{"compound": "clean Si(100)-p(2×2) with buckled dimers", "system": "Si atom (in I2Si; bonded to 2 I, and to Si of the surface) of reacted SiI4 (split into I2Si (on Si) and 2 × I (on Si)), adsorbed at a surface density of 0.85 × 10¹⁴ per cm²", "method": "r2SCAN+rVV10", "remark": "other products may be lower", "d_min(Si–I) [Å]": 2.74, "length of the longest silicon–iodine bond [Å]": 2.78, "silicon–silicon bond length to the surface [Å]": 2.44, "vertical position with respect to the top non-H surface atom prior to adsorption [Å]": 2.0}